DFT results

| Formula | Symmetry | System | Theory | Calculated E$_{g}$ [eV] |
|---|---|---|---|---|
| half-Heusler TiPtGe | F-43m | +1.5% uniaxial strain along [110] | evGW@r2SCAN | 1.37 |
| ordered PbZnS$_{1.5}$Te$_{0.5}$ | #6 | with the lattice vectors of Pb$_{2}$Cd$_{2}$S$_{3}$Te | DFT-HSE06 | 1.92 |